First-principles data

Calculations on PbSe2 (Pbcn) with HSE06 (remark: doubtful) yield an extinction coefficient at 589 nm of 0.916.
Calculations on HgSe (I-43m) with r²SCAN (remark: doubtful: two programs disagree under PBEsol) yield an extinction coefficient at 589 nm of 0.791.
Calculations on ReCaF<sub>6</sub> (#148) (uniaxial [0001] strain of -0.8%) with B1WC yield an extinction coefficient at 589 nm of 0.000.
With r2SCAN+D3(BJ), we obtain for Ag2HgSnS2Se2 (Fmm2) (remark: doubtful) an extinction coefficient at 589 nm of 0.761.
With r2SCAN0, we obtain for Bi4Ti3O12 (I4/mmm) (at 5 GPa) an extinction coefficient at 589 nm of 0.000.
With HSE06, we obtain for Hg<sub>3</sub>BeS<sub>4</sub> (#215) (at 0.5 gigapascals) (remark: doubtful: the k-mesh, or the interpolation on it, may be too coarse) an extinction coefficient at 589 nm of 0.182.
With r²SCAN, we obtain for ZnCd<sub>4</sub>S<sub>5</sub> (#119) (-2.4% biaxial strain in (001), no Poisson relaxation) (remark: doubtful) an extinction coefficient at 589 nm of 0.197.
Calculations on As<sub>4</sub>Se<sub>2</sub>S<sub>3</sub> (#15) (uniaxial [100] strain of -3.6%) with MGGAC (remark: doubtful) yield an extinction coefficient at 589 nm of 0.375.